Computed values

Within r²SCAN shifted to the HSE06 gap, rhombohedral Ba₇PtB₆O₁₈ [R3̄] is found to have an energy at which direct absorption first reaches 1 per micrometre of 4.31 eV, a computed absorption threshold measured from the band-gap energy of 0.01 eV, an energy at which direct absorption first reaches 10 per micrometre of 4.35 eV, a direct contribution to the absorption coefficient at 589 nm of 0.00 per μm and a theoretical maximum power conversion efficiency of a 0.5 μm thick solar cell from direct absorption of 0.0 %.
monoclinic Na₂TiSi₄O₁₁·2H₂O [P2₁/c] was studied in r²SCAN shifted to the HSE06 gap, where its energy at which direct absorption first reaches 1 per micrometre equals 5.27 eV, its computed absorption threshold measured from the band-gap energy equals 0.01 eV, its energy at which direct absorption first reaches 10 per micrometre equals 5.41 eV, its direct contribution to the absorption coefficient at 589 nm equals 0.00 per μm and its theoretical maximum power conversion efficiency of a 0.5 μm thick solar cell from direct absorption equals 0.0 %.